Computed values

Sc₃VRu₄ [P4/mmm, no. 123], Ta substituting for Sc (Ta_Sc) (14-fold site), 1/12 substitution
functional: r2SCAN+SOC
remark: doubtful: it includes the strain energy of another functional's geometry
ΔE_sub: -0.50 eV

K₂Sn₃Te₅ [C2/m, no. 12]
functional: DFT-PBEsol
atomic volume: 35.8 Å³ per atom